Simulation summary

- tetragonal SnGe4C2Si in I-4: HSE06 hybrid DFT median photon energy of the optical transitions 4.510 eV, E_mix (ref. SnGe6Si and SnC6Si, both I-4) 211.1 meV atom⁻¹